Within vdW-DF2, the (101) facet of Ta4Ir (space group I4/m) (film thickness 9.0 Å) is found to have a calculated band gap of 0.00 eV.
WTiO4 (space group P2_12_12) was studied in HSE06, where its calculated band gap equals 0.00 eV.
The (001) facet of Zr2TaGe6 (space group C222) (film thickness 6.9 Å) was studied in HISS, where its calculated band gap equals 0.00 eV.
The (010) facet of Na5Cl4Br (space group C2/m) (film thickness 6.0 Å) was studied in HISS, where its calculated band gap equals 5.56 eV.
The (010) facet of TiCo6Al5 (space group Cmmm) (film thickness 12.0 Å) was studied in HSE06, where its calculated band gap equals 0.00 eV.
Within HISS, the (100) facet of Sr4Sb2N (space group I4/mmm) (film thickness 5.0 Å) is found to have a calculated band gap of 0.00 eV.
Within r2SCAN, the (11-20) facet of TiMo2SiC4 (space group P3m1) (film thickness 6.6 Å) (remark: doubtful: the gap is so narrow that the bands may be crossed or inverted) is found to have a calculated band gap of 0.09 eV.
The (100) facet of CaPt2GaSi (space group P4/nmm) (film thickness 6.2 Å) was studied in TM, where its calculated band gap equals 0.00 eV.